Compound; Symmetry; System; Functional; Remark; Result
PdNi2; P2/m; -; r²SCAN; -; formation energy per atom 0.04 eV per atom
Pt5Mn4; I4/mmm; -; LDA; -; magnetic moment 0.00 μ_B/atom
Ir2NaB2; I4/mmm; -; r²SCAN; -; formation energy per atom -0.31 eV per atom
CH3NH3TlGe2Cl6; P1; -; r²SCAN+rVV10; -; calculated band gap 3.25 eV
Al2MnNiBe2O8(2 1 0) surface; P21/m; -; r²SCAN+U; may be polar; surface energy 2.00 J m⁻²
CoFe; Fd-3m; -; r²SCAN; -; formation energy per atom -0.10 eV per atom
AuCaSb(0001) surface; P63mc; -; r²SCAN; -; surface energy 0.75 J m⁻²
pyrite-type CdSe2; -; -; G0W0 with spin-orbit coupling; -; calculated band gap 1.61 eV
Pt16Co8BP3; P4mm; -; r²SCAN; -; volume per atom 14.1 Å3/atom
OsSc2(3 3 1) surface; Fd-3m; -; r²SCAN; -; surface energy 1.59 J m⁻²
NbAgLi2Si4O12; P21; -; r²SCAN; -; "mass density 3.79 g/cc; energy above the lowest-energy combination of other phases 27 meV atom⁻¹; energy of cohesion 5.94 eV per atom"
Cs2CuBi; Cmcm; (100) surface; r²SCAN; -; surface energy 0.14 J m⁻²
Sn2S3; R-3; -; G0W0 from r²SCAN (with r²SCAN's spin-orbit coupling added); -; "calculated minimum direct band gap (G0W0+SOC) 1.41 eV; lowest direct bandgap relative to the fundamental bandgap (one-shot GW with spin-orbit interaction) 0.18 eV"
Ir14Ru13; Fm-3m; -; r²SCAN; -; magnetic moment 0.00 μ_B/atom
Al2Zr4C5; P-3m1; -; r²SCAN; -; calculated band gap 0.00 eV
Zr2Au2C; P-3m1; -; r²SCAN; -; magnetic moment 0.00 μ_B/atom
KCaReO5; P4/nmm; -; r²SCAN; -; calculated minimum direct band gap 2.26 eV
In2S3; Ia-3; -; r²SCAN+rVV10; -; "shear modulus G 23 GPa; tensile modulus 63 GPa"
Au2TaTi2HfN2; P21/m; -; r²SCAN; -; "mass density 12.65 g/cc; energy above the lowest-energy combination of other phases 137 meV atom⁻¹; energy of cohesion 6.08 eV per atom; electronic density of states at the Fermi level N(EF) 0.52 per eV per atom"
AlGaInOs(1 1 0) surface; Pmn21; -; r²SCAN+rVV10; -; surface energy 1.80 J m⁻²
Sc5Ti4N7; R-3m; -; r²SCAN; -; "mass density 4.54 g/cc; energy above the lowest-energy combination of other phases 43 meV atom⁻¹; energy of cohesion 6.39 eV per atom; electronic density of states at the Fermi level N(EF) 0.36 per eV per atom"
Al6Dy5LaO18; Pmc21; -; r²SCAN; -; "mass density 7.54 g/cc; energy above the lowest-energy combination of other phases 10 meV atom⁻¹"
BiInRh; Fmmm; -; r²SCAN; -; calculated band gap 0.00 eV
SnYF7; P21; -; r²SCAN; -; effective mass of electrons 0.88 mₑ
LaLuO3; Pnma; -; r²SCAN+U, at the excited state's structure; -; Ce³⁺ 5d-to-CB energy separation ΔE 0.80 eV
Ta4C3As2; P-3m1; -; r²SCAN; -; "mass density 12.39 g/cc; energy above the lowest-energy combination of other phases 128 meV atom⁻¹; energy of cohesion 7.22 eV per atom; electronic density of states at the Fermi level N(EF) 0.32 per eV per atom"
Pd25Cu6TlS14; Cm; -; r²SCAN; -; "energy above the lowest-energy combination of other phases 36 meV atom⁻¹; energy of cohesion 3.99 eV per atom; electronic density of states at the Fermi level N(EF) 0.31 per eV per atom"
Bi13Lu3O24; R3; -; r²SCAN; -; volume per atom 17.1 Å3/atom
FeMg12Li3O16; Im-3m; -; r²SCAN+U; -; "shear modulus G 118 GPa; tensile modulus 281 GPa"
Hf7AsO16(1 0 0) surface; P1; -; r²SCAN; -; surface energy 1.21 J m⁻²
In6IrBa; P4/mmm; -; r²SCAN; -; "shear modulus G 29 GPa; tensile modulus 75 GPa"
CsBC7; Pmmm; -; r²SCAN; -; "mass density 2.84 g/cc; energy above the lowest-energy combination of other phases 0 meV atom⁻¹; energy of cohesion 6.83 eV per atom; electronic density of states at the Fermi level N(EF) 0.01 per eV per atom"